We ran r²SCAN on NiP$_{3}$O$_{9}$ in P1, #1 and found that its average volume per atom is 15 Å³/atom.